DFT results

r2SCAN+rVV10 predicts that MoS₂, 6 layers, stacking AbA BcB AbA BcB CaC AbA (stacking notation starts at the bottom, capitals mark anions) (remark: not checked against measurements) has an E_VBM(Γ) − E_vac (top side) of -5.602 eV, a VBM weight on layer 1 from the bottom of 1 %, a VBM weight on layer 2 from the bottom of 5 %, a VBM weight on layer 3 from the bottom of 13 %, a VBM weight on layer 4 from the bottom of 30 % and a VBM weight on layer 5 from the bottom of 39 %.
r2SCAN+rVV10 gives a bilayer of GaSe-type GaInS2 (S-Ga-In-S from the bottom) on HfSe2 in AbC BaaB stacking (stacking listed bottom to top, anions in uppercase, layers strained to a common in-plane lattice constant) (remark: not checked against measurements) an E_VBM(Γ) − E_vac (top side) of -6.268 eV, a VBM weight on layer 1 from the bottom of 100 %, a VBM weight on layer 2 from the bottom of 0.00 %, an energy of the conduction band bottom at M with the top-side vacuum level set to zero of -5.417 eV, a fraction of the CBM probability density in layer 1 from the bottom of 99 % and a fraction of the CBM probability density in layer 2 from the bottom of 1 %.
LDA gives monolayer MgCl₂ on monolayer GaS in antiparallel AbbA BaC stacking (stacking listed bottom to top, anions in uppercase, layers strained to a common in-plane lattice constant) (remark: not checked against measurements) a VBM relative to the vacuum level above of -6.274 eV and a conduction band minimum relative to the top vacuum level of -3.884 eV.
LDA predicts that an α-In₂Se₃-type GaInS₃ monolayer ordered S-Ga-S-In-S upward (polar starting point (bottom metal in tetrahedra, top metal in octahedra), relaxed) (remark: not checked against measurements) has a VBM relative to the vacuum level above of -6.960 eV and a conduction band minimum relative to the top vacuum level of -6.081 eV.
r²SCAN predicts that a single quintuple layer of Al₂SSe₂ in the α-In₂Se₃ type with S-Al-Se-Al-Se atomic sheets from the bottom (top-tetrahedral reversed form strained to the lattice of the bottom-tetrahedral polar form) (remark: not checked against measurements) has a VBM relative to the vacuum level above of -5.016 eV and a conduction band minimum relative to the top vacuum level of -2.786 eV.
LDA predicts that a bilayer of WSiGeN4 (N-Ge-N-W-N-Si-N from the bottom) on WSiGeN4 (N-Si-N-W-N-Ge-N from the bottom) in AbBcBbA CbBaBbC stacking (stacking notation starts at the bottom, capitals mark anions) (remark: not checked against measurements) has a VBM relative to the vacuum level above of -5.088 eV and a conduction band minimum relative to the top vacuum level of -3.541 eV.
r2SCAN+rVV10 gives monolayer GaSe-type AlTe on a polar monolayer of α-In2Se3-type In2S3 (1×1 on 1×1 cells, the polar layer strained to fit, the polar layer's dipole away from GaSe-type AlTe, which lies on its sixfold side) (remark: not checked against measurements; rough, as the gap is nearly or fully closed) an E_VBM relative to the top-surface vacuum level, at k = Γ + 0.27(K − Γ) of -5.412 eV, a VBM weight on layer 1 from the bottom of 12 %, a VBM weight on layer 2 from the bottom of 88 %, a vacuum-aligned CBM at the Gamma point (top-side vacuum reference) of -5.329 eV, a fraction of the CBM probability density in layer 1 from the bottom of 55 % and a fraction of the CBM probability density in layer 2 from the bottom of 45 %.
HSE06 on r2SCAN+rVV10 geometries predicts that an SnS-type monolayer of SiGeSe2 (Si and Se above, Ge and Se below) (relaxed from a polar start) (remark: not checked against measurements; another form is lower than the polar one) has a minus the ionization energy referenced to the upper vacuum level, with the VBM 0.76 of the way from Γ toward X of -5.614 eV and a CB edge position (0.77 of the way from the zone centre to Y) vs. top vacuum level of -3.716 eV.